DFT results

We ran r2SCAN+D4 on the (11-20) surface plane of Hg3S2Se in P3m1, no. 156 (t_film = 4.2 Å) and found that its surface energy σ is 0.25 J m⁻².